SrLa3As3S (P-6m2) by RPBE → mean electron mass 0.88 m_e
RbCsAu6S4 (Cm) by DFT-PBE (remark: doubtful) → hole mass (harmonic mean over directions) 1.562 m_e
InAlN$_{2}$ (P3m1), (0001)-plane biaxial strain: +1% by DFT-PBE (remark: without LO-TO splitting) → top optical phonon 684 cm-1
WMoO$_{6}$, two-dimensional structure by DFT-PBEsol → theoretical smallest direct gap 2.180 eV
Cd$_{2}$TeSe (P$\bar{4}$m2), (001)-plane biaxial strain: -1.5% by PBEsol+D3(BJ) → energy relative to the unstrained cell 1.780 meV/atom, mean in-plane stress, positive in tension -0.596 GPa
Ge2Si3C5 (P3m1), +3% biaxial strain in the (0001) plane by SCAN → theoretical smallest direct gap 3.457 eV
Ti$_{2}$GaAl (P4/mmm), +4.5% [110] uniaxial strain by DFT-r2SCAN → density of states within about 0.2 eV of the Fermi level 0.757 states/eV per atom, mean Fermi velocity 3.864 10⁵ m/s
FeNi$_{3}$CuAl$_{3}$ (P4mm) by DFT (LDA) → volume 11.1 Å³/atom
Cu2AlGaO4 (P-3m1) by MACE-MPA-0 (machine-learned potential) → elastic constant C44 35.17 GPa, Poisson's ratio (Hill average) 0.314, longitudinal speed of sound in a polycrystal 6.562 km/s, transverse speed of sound in a polycrystal 3.418 km/s, elastic Debye temperature 514.1 K
FeMn$_{2}$Ni (P2/m) by DFT-PBEsol (remark: doubtful) → density 8.775 g/cm³, mean distance to the nearest neighbour 2.461 Å, lattice constant a 4.268 Å, lattice constant b 2.470 Å, lattice constant c 4.278 Å, β of the conventional cell 109.7 °
Li4GaH4 (I4/m) by optB88-vdW → density of states within about 0.2 eV of the Fermi level 0.094 states/eV per atom
Bi$_{2}$RuAlO$_{6}$ (R$\bar{3}$) by MACE-MPA-0 (machine-learned potential) (remark: without LO-TO splitting) → top optical phonon 578 cm-1